First-principles data

Ti₃C₂Cl₂ contact to single-layer WSSe (Se side down) by r2SCAN+rVV10 -> ideal work of separation (unrelaxed) 0.289 J/m^2, height of the monolayer above the substrate surface 3.37 angstrom, contact work function 4.54 eV, change in E_vac after adding the 2D layer 0.800 eV
rhombohedral TlSbTe₂(01-12) on top of rhombohedral RbSmS₂(10-14) by r2SCAN+rVV10 -> work per unit area to separate the interface into two free surfaces 0.372 J/m^2, shortest interfacial contact distance 2.92 angstrom, interface dipole (ID) 0.793 eV
cubic BaS(100) on top of tetragonal CdZnTe₂(001) [zincblende (100)] by r2SCAN+rVV10 -> work per unit area to separate the interface into two free surfaces 0.673 J/m^2, shortest interfacial contact distance 2.32 angstrom, interface dipole (ID) -1.60 eV
Ca6Sn2O in Fm-3m by DFT (r2SCAN) -> mass per unit volume 3.45 g cm⁻³, energy relative to competing phases 30 meV per atom, cohesive energy (E_coh) 3.66 eV atom⁻¹
body-centered cubic W(110) on top of mullite-type Bi₂Al₄O₉(010) by r2SCAN+rVV10 (remark: this method failed a lab check: work of separation) -> work per unit area to separate the interface into two free surfaces 1.76 J/m^2
Fm-3m HoAs(100) on Pa-3 ZnSe2(100) by r2SCAN+rVV10 with HSE06 band edges (remark: this method failed a lab check: a barrier's change between two metals on one substrate; 4f levels left out) -> barrier height ΦBn 1.09 eV, barrier height ΦBp 0.561 eV
I41/amd Sn(100) on Fm-3m HoS(100) by r2SCAN+rVV10 -> work per unit area to separate the interface into two free surfaces 1.34 J/m^2, shortest interfacial contact distance 3.13 angstrom, ΔΦ (Sn relative to HoS) 1.65 eV
P63/mmc Mg(0001) on C2/m TaSb2(10-1) by r2SCAN+rVV10 -> work per unit area to separate the interface into two free surfaces 1.07 J/m^2, shortest interfacial contact distance 2.72 angstrom, ΔΦ (Mg relative to TaSb₂) -1.04 eV
orthorhombic Mg₃Sn₂O₇ (010) in Cmc2₁ by DFT (r2SCAN) -> surface energy per unit area 1.5 J/m^2
orthorhombic SrGd₂O₄(001)/cubic Ge(110), fit 2 by r2SCAN+rVV10 with HSE06 band edges (remark: 4f levels left out) -> valence-band offset (SrGd₂O₄ minus Ge) -3.68 eV, conduction-band offset (SrGd₂O₄ minus Ge) 0.735 eV
Al(111) contact to single-layer WSSe (S side down) by r2SCAN+rVV10 with HSE06 band edges (remark: this method failed a lab check: a barrier's change between two contacts, against spectra) -> barrier height ΦBn 0.422 eV, barrier height ΦBp 1.51 eV
BN on BiClTe by HSE06 with r2SCAN's spin-orbit shift -> calculated band gap Eg of BiClTe 1.54 eV, calculated band gap Eg of BN 5.65 eV
trigonal La₆Al₃S₁₄ in P3 by DFT (r2SCAN) -> K0 62 GPa
fcc Cu(111) contact on orthorhombic La₄O₄Se₃(010) by r2SCAN+rVV10 with HSE06 band edges (remark: this method failed a lab check: a barrier's change between two metals on one substrate) -> barrier height ΦBn 0.760 eV, barrier height ΦBp 1.47 eV
Pm-3m TmTl(100) on Fd-3m ZnGa2O4(100) by r2SCAN+rVV10 (remark: this method failed a lab check: work of separation) -> work per unit area to separate the interface into two free surfaces 4.77 J/m^2
cubic SrSe(100) on top of monoclinic ScNbO₄(010) by r2SCAN+rVV10 -> work per unit area to separate the interface into two free surfaces 0.570 J/m^2, shortest interfacial contact distance 2.57 angstrom, interface dipole (ID) -0.157 eV
cubic Cs₂PbCl₆(111) on top of rhombohedral Bi₂Se₃(0001) by r2SCAN+rVV10 -> work per unit area to separate the interface into two free surfaces 0.207 J/m^2, shortest interfacial contact distance 3.55 angstrom, interface dipole (ID) -0.189 eV
W₀.₂₅Mo₀.₇₅S₂/MgAl₂S₄ heterobilayer by r2SCAN+rVV10 with HSE06 band edges (remark: this method failed a lab check: barrier for holes) -> valence-band offset (MgAl2S4 minus W0.25Mo0.75S2) 0.179 eV
B2 SmRh(110) on top of cubic CaO(100), fit 2 by r2SCAN+rVV10 -> shortest interfacial contact distance 2.50 angstrom, interface dipole (ID) 1.97 eV
Cu(111)/Ta-terminated TaN(0001) (tungsten carbide structure) interface by r2SCAN+rVV10 -> reversible work per unit area to separate the interface into two free surfaces 4.52 J/m^2, min(W_sep, 2γ_metal) 3.71 J/m^2, Young–Dupré contact angle 0 degrees, interfacial spacing d 2.24 angstrom
face-centered cubic Pt(100) on top of hexagonal BeO(10-10), fit 4 by r2SCAN+rVV10 -> shortest interfacial contact distance 2.14 angstrom, interface dipole (ID) 1.18 eV
Fm-3m ThSe(100) on P63mc CdSe(10-10) by r2SCAN+rVV10 -> shortest interfacial contact distance 2.92 angstrom, interface dipole (ID) -2.15 eV
trigonal La₂O₃(0001) on top of tetragonal TeO₂(110) by r2SCAN+rVV10 -> work per unit area to separate the interface into two free surfaces 0.526 J/m^2, shortest interfacial contact distance 2.28 angstrom, interface dipole (ID) 0.0811 eV
monoclinic AlGa₃N₄(010) [wurtzite (11-20)] on top of columbite-type MgNb₂O₆(100) by r2SCAN+rVV10 -> work per unit area to separate the interface into two free surfaces 1.62 J/m^2, shortest interfacial contact distance 1.90 angstrom, interface dipole (ID) 1.81 eV